DFT results

We ran r2SCAN on Sc2Fe3Ir in R-3m and found that its net magnetization is 1.10 μB/atom.
When D022 VPd₃ in I4/mmm ((001) in-plane biaxial strain of -1%) is calculated with PBEsol, the net magnetization is 0.08 μB/atom.
We ran PBEsol on Mg₂YCo₂ in I4/mmm and found that its net magnetization is 0.09 μB/atom.
When NiPd2Zn in Fm-3m (on the lattice of NiAu2Zn) is calculated with HISS, the net magnetization is 0.26 μB/atom.
When CrRh2Sn in I4/mmm (+2% uniaxial strain along [110]) is calculated with PBEsol, the net magnetization is 0.00 μB/atom.
When RuAg₃ in P6̄m2 is calculated with r2SCAN (remark: doubtful), the net magnetization is 0.38 μB/atom.
We ran optB88-vdW on Mn2FeNi9 in P-3m1 and found that its net magnetization is 1.21 μB/atom.
We ran r2SCAN on Co₄Ni₂Al₃In₃ in I4/mmm and found that its net magnetization is 0.26 μB/atom.
When Co2Si in Fm-3m is calculated with r2SCAN (remark: doubtful), the net magnetization is 0.26 μB/atom.
We ran AM05 on Hf2ZrCo3Ni3Ga3 in Imm2 and found that its net magnetization is 0.00 μB/atom.
We ran WC+U on La₂InFeO₆ in R3̄ (remark: not the ground state) and found that its net magnetization is 0.50 μB/atom.
We ran PBEsol on L21 TiCo₂Al (+1% uniaxial strain parallel to [110]) and found that its net magnetization is 0.24 μB/atom. When unstrained TiCo2Al (L2_1, Fm-3m) is measured, the saturation moment per atom is 0.175 μB.
We ran AM05+SOC on ZrVSe₃Te in P3m1 and found that its net magnetization is 0.18 μB/atom.
When LiRuAs₂O₆ in R3 is calculated with HISS (remark: not the ground state; doubtful), the net magnetization is 0.30 μB/atom.
We ran PBEsol on Mn2GeS4 in I-42m and found that its net magnetization is 0.00 μB/atom.
When hexagonal gadolinium(III) oxide is calculated with r2SCAN, the net magnetization is 2.80 μB/atom.